Simulation summary

Task: estimate the r2SCAN+rVV10 result for the band of the Ge-H stretch of GeH3 bonded to Si (mixed with the Si-H stretch of SiH bonded to three Si; one mode per cell) at the reacting site before the step GeH3* → GeH* + H2(g) (at two bonded surface atoms (Si-GeH3 and Si-H)) on Si(110) covered with hydrogen except at the reacting site (slab model with a cell area of 1.3 nm²).
Answer: average length of the bonds undergoing the stretching vibration 1.524 Å, bond-parallel Cartesian force constant k∥ between the two bonded atoms 16.2 eV/Å² and participation of the named motion in the band 55 %

Q: What does r2SCAN+rVV10 give for the band of the O-H stretch of OH bonded to Hf and Si (one mode per cell) at the reacting site after the step Hf-O-H* + SiH3(NiPr2) → Hf-O-SiH3* + HNiPr2 (earlier: HfCl4 binds at O-H and loses Cl as HCl, then H2O replaces the grafted group's Cl with OH, releasing HCl (three times)) on α-cristobalite SiO2(101) surface with 4.9 single silanol groups per nm² (slab model with a cell area of 1.6 nm²) (remark: the product may have lower forms)?
A: The average length of the bonds undergoing the stretching vibration is 0.969 Å and the bond-parallel Cartesian force constant k∥ between the two bonded atoms is 46.3 eV/Å².

Task: estimate the rev-vdW-DF2 result for the band of the N-H stretch of weakly hydrogen-bonded NH bonded to two Si (2 modes per cell) at the reacting site before the step N-H* + Si(nPr)Cl3 → N-Si(nPr)Cl2* + HCl on (0001)-oriented β-Si3N4 with 6.0 NH2 and 6.0 NH surface species per nm² (slab model with a cell area of 1.5 nm²).
Answer: average length of the bonds undergoing the stretching vibration 1.032 Å